Simulation summary

crystal & space group & case & theory & result \\
\hline
NdRhSi$_{2}$ & Cmcm & (010) face, outermost layer Rh, subsurface 2 Si & r2SCAN meta-GGA & work function 4.3 eV \\
Ba3CaSi2 & Ibam & Ca on Ba's site, site 4a at 0 0 0.25, in the growth that favours it most & r2SCAN with HSE06 band edges & formation energy with Fermi level at valence band top (charge 0) -0.06 eV \\